- Al2 Au1 Sc1(132) surface (Cmcm, No. 63): r2SCAN+rVV10 workfunction 4.36 eV
- B4 Th1 W1(010) surface (Cmmm, No. 65): r2SCAN+rVV10 workfunction 3.16 eV
- Ni3 Pd1 Si4(001) surface (P2_1/m, No. 11), spin-paired calculation: DFT (r2SCAN) workfunction 4.69 eV
- Ca1 Pt5(11-20) surface (P6/mmm, No. 191): DFT (r2SCAN) workfunction 4.69 eV
- Mo4 V3 W4(80-1) surface (C2/m, No. 12): DFT (r2SCAN) workfunction 4.71 eV
- ScTi2N2 (Immm), (001) surface: r2SCAN+rVV10 workfunction 2.62 eV
- Ba1 Tl8(11-1) surface (I4/mmm, No. 139): r2SCAN+rVV10 workfunction 3.25 eV
- Hf5 Ni1 Sn3(0001) surface (P6_3/mcm, No. 193), spin-paired calculation: DFT (LDA) workfunction 3.85 eV
- Hf3GaC (Cmcm), (011) surface: DFT (r2SCAN) workfunction 3.73 eV
- Ca1 Hf1 Ir2(331) surface (Fm-3m, No. 225): DFT (r2SCAN) workfunction 3.39 eV
- Hf1 Ir1 V1(013) surface (Imma, No. 74): DFT (r2SCAN) workfunction 4.28 eV
- Hf1 Pt1 Zn1(010) surface (Cmcm, No. 63): DFT (r2SCAN) workfunction 4.38 eV
- Ta2GeC (P63/mmc), (10-10) surface: DFT (r2SCAN) workfunction 4.03 eV
- Mg2 Mn1 Pd6(201) surface (P4_2/mnm, No. 136): DFT (r2SCAN) workfunction 4.31 eV
- orthorhombic YNiO3(121) surface: DFT (r2SCAN) workfunction 5.91 eV
- Co3 W1(11-24) surface (P-6m2, No. 187): DFT (r2SCAN) workfunction 4.48 eV
- antiperovskite Mn3SnN (Pm-3m), (310) surface: DFT (r2SCAN) workfunction 3.95 eV
- Al4 Co1 Cu3(110) surface (P4/mmm, No. 123): DFT (r2SCAN) workfunction 4.66 eV
- Ni5 Si2(011) surface (Cccm, No. 66), spin-paired calculation: DFT (r2SCAN) workfunction 4.75 eV
- N4 Ta1 Zr4(001) surface (I4/m, No. 87): r2SCAN+rVV10 workfunction 3.01 eV
- Al3 Co4 Fe1(211) surface (Im-3m, No. 229): DFT (r2SCAN) workfunction 4.63 eV
- Bi1 In1 Sn2(103) surface (I-42d, No. 122): r2SCAN+rVV10 workfunction 4.05 eV
- Hf1 Te3(10-2) surface (P2_1/m, No. 11): DFT (LDA) workfunction 4.98 eV
- N2 O3 Zr8(310) surface (C2/m, No. 12): DFT (r2SCAN) workfunction 3.10 eV